| Compound | System | Functional | Result |
|---|---|---|---|
| gaseous NbCl5(NHMe2) | name: pentachloro(dimethylamine)niobium | ωB97X-D3(BJ) | net Hirshfeld charge on the Nb atom 0.72 e; minimum Hirshfeld charge on a single Cl atom -0.20 e; Hirshfeld charge of the most positive chlorine atom -0.13 e; q$_{Hirshfeld}$(NHMe₂) 0.19 e |
| gaseous NbCl4(OtBu)⁻ | doublet, anion of: (tert-butoxo)tetrachloroniobium | ωB97X-D3(BJ) | net Hirshfeld charge on the Nb atom 0.62 e; minimum Hirshfeld charge on a single Cl atom -0.40 e; Hirshfeld charge of the most positive chlorine atom -0.32 e; q$_{Hirshfeld}$(OtBu) -0.20 e; Hirshfeld spin density on Nb 0.81; lowest spin population on an individual chlorine atom from Hirshfeld analysis 0.04 |